At the r²SCAN level, cubic SrTiO$_{3}$ (Pm-3m) doped with Hf on 3.7% of the Ti sites (6.2×10²⁰ cm⁻³) (periodic array of neutral dopants, at the undoped r2SCAN lattice, no spin-orbit coupling) (remark: not checked against measurements; forms that distort the whole host were lower) shows an Ω$_{cell}$ × rms electron–dopant matrix element M$_{kk}$′ for k and k′ 0.54 Å⁻¹ apart at 0.04 eV from the band edge of 44 eV Å³.